Computed values

crystal  method  formation energy [eV per atom]
β-triniobium octabromide  SCAN  -1.09